Simulation summary

Formula	Symmetry	System	Method	Remark	Cell spin magnetic moment [μB]
VNbTi2O8	P1	neutral H interstitial, 36 atoms/cell	DFT (r2SCAN)	doubtful	7